Calculated properties

With PBEsol, we obtain for Pt2Fe5Pd3 in P2/m a density of states within about 0.2 eV of the Fermi level of 0.642 states/eV per atom, a spin polarisation near the Fermi level of -43.46 % and a largest spin moment on one atom of 2.941 μB.

Calculations on FeMnV2Ta4 in P4/mmm with PBEsol yield a density of states within about 0.4 eV of the Fermi level of 0.835 states/eV per atom, a spin polarisation near the Fermi level of 2.94 % and a largest spin moment on one atom of 0.460 μB.

With r²SCAN, we obtain for LaSrAsSe in P21/m an energy relative to the R3m order of 0.522 meV/atom.

Calculations on ZnSnSSe in P63mc with vdW-DF-C09 yield an electron effective mass of 0.73 m_e.

With r²SCAN, we obtain for V5Ge3 in P63/mcm (-1% [1-100] uniaxial strain) (remark: doubtful) a calculated band gap of 0.00 eV. Measurements on unstrained V5Ge3 (I4/mcm) find a band gap of 0 eV (metallic, no gap).

Calculations on Ti2GeSiO8 in I-4 (at the lattice parameters of Hf2GeSiO8) with PBEsol (remark: doubtful) yield a hole mass (harmonic mean over directions) of 1.707 m_e.

With PBEsol, we obtain for In8La2SrBa5 in I4/mmm a density of states within about 0.4 eV of the Fermi level of 0.732 states/eV per atom.

With MACE-MPA-0 (machine-learned potential), we obtain for Ru2Co2Hf3Si5 in Pmm2 a volume of 16.2 Å³/atom.